We ran SevenNet-l3i5 (machine-learned potential) on the Co-Ni-Ir-Al compound CoNi2IrAl4 (Pmmm, No. 47) and found that its isotropic shear modulus μ (Hill approximation) is 56.85 GPa, its Young's modulus (Voigt–Reuss–Hill average) is 154.4 GPa, its Poisson's ratio νH in the Hill approximation is 0.358, its vL (polycrystal) is 5.707 km s⁻¹, its aggregate shear-wave velocity VS is 2.681 km s⁻¹ and its θD^el is 387.1 K.
We ran PET-OMat-S (machine-learned potential) on Ga3B2As4Sb (Imm2) and found that its isotropic shear modulus μ (Hill approximation) is 44.98 GPa, its Young's modulus (Voigt–Reuss–Hill average) is 112.4 GPa, its Poisson's ratio νH in the Hill approximation is 0.250, its empirical Vickers hardness estimate is 6.792 GPa, its vL (polycrystal) is 5.051 km s⁻¹ and its aggregate shear-wave velocity VS is 2.918 km s⁻¹.
When NiRhSrBaO6 (F-43m, No. 216) is calculated with DFT-r2SCAN, the isotropic shear modulus μ (Hill approximation) is 73.62 GPa, the Young's modulus (Voigt–Reuss–Hill average) is 189.8 GPa, the elastic constant C11 is 225.7 GPa, the elastic constant C12 is 111.9 GPa, the elastic constant C44 is 87.49 GPa and the largest on-site spin moment is 1.760 μB.
We ran DFT-r2SCAN on Cu2CdGeS4 (I-42m) and found that its isotropic shear modulus μ (Hill approximation) is 29.75 GPa, its Young's modulus (Voigt–Reuss–Hill average) is 79.10 GPa, its elastic constant C11 is 104.9 GPa, its elastic constant C12 is 68.59 GPa and its elastic constant C13 is 63.90 GPa.
When the Ti-Nb-Ga compound TiNbGa6 (P4/mmm, No. 123) is calculated with SevenNet-0 (machine-learned potential), the isotropic shear modulus μ (Hill approximation) is 30.85 GPa, the Young's modulus (Voigt–Reuss–Hill average) is 84.71 GPa, the elastic constant C11 is 167.3 GPa, the elastic constant C12 is 144.8 GPa, the elastic constant C13 is 62.30 GPa and the elastic constant C33 is 153.0 GPa.
When the Re-Fe-Co compound ReFeCo (P3m1, No. 156) is calculated with PET-OMat-S (machine-learned potential), the isotropic shear modulus μ (Hill approximation) is 66.21 GPa, the Young's modulus (Voigt–Reuss–Hill average) is 176.9 GPa, the elastic constant C11 is 309.4 GPa, the elastic constant C12 is 166.9 GPa, the elastic constant C13 is 96.38 GPa and the elastic constant C33 is 293.5 GPa.
When Al3CuAgNiZr3 (P-6, No. 174) is calculated with PET-OMat-S (machine-learned potential), the isotropic shear modulus μ (Hill approximation) is 47.74 GPa, the Young's modulus (Voigt–Reuss–Hill average) is 125.9 GPa, the elastic constant C11 is 169.2 GPa, the elastic constant C12 is 69.22 GPa, the elastic constant C13 is 105.9 GPa and the elastic constant C33 is 140.6 GPa.
When the Mg-Sc-In compound Mg2ScIn (P4/mmm, No. 123) is calculated with PET-OMAD-S (machine-learned potential), the isotropic shear modulus μ (Hill approximation) is 22.60 GPa, the Young's modulus (Voigt–Reuss–Hill average) is 59.26 GPa, the elastic constant C11 is 66.58 GPa, the elastic constant C12 is 62.28 GPa, the elastic constant C13 is 30.14 GPa and the elastic constant C33 is 92.59 GPa.